Simulation summary

Calculations on α-Al₂O₃(0001) (initially bare) at a coverage of 10.2 HF/nm² (1.37 nm² cell) with r2SCAN+rVV10 (remark: a rebuilt layer, which a real surface needn't reach) yield a shift of the vacuum level from the unmodified surface (against the potential deep in the slab) of 1.34 eV.
With B2GP-PLYP-D3(BJ)//ωB97X-D3(BJ), we obtain for bond scission in a free AlCl(NiPr₂) molecule to form AlCl and NiPr₂ (remark: not checked against measurements) a bond dissociation energy at 0 K of 1.91 eV.